{"formula": "Lu2ZrN2", "sg": "R-3m", "xc": "rVV10", "enthalpy of formation [eV per atom]": -1.43}